1. chalcopyrite CdSiAs2 (space group I-42d), Rh substituting for Si, 1 in 8: r2SCAN cell length a 5.925 Å, c 10.95 Å, average bond length at the dopant site (4 nearest neighbors) 2.365 Å, volumetric strain based on volume per atom 0.223 %